compound & method & calculated lowest direct bandgap [eV] & calculated band gap including spin-orbit coupling [eV] & measured \\
\hline
hexagonal InGaO3 & HSE06 & 3.51 & 3.28 & InGaO3 (β-Ga2O3 type, C2/m): band gap = 3.3 eV (approximate) \\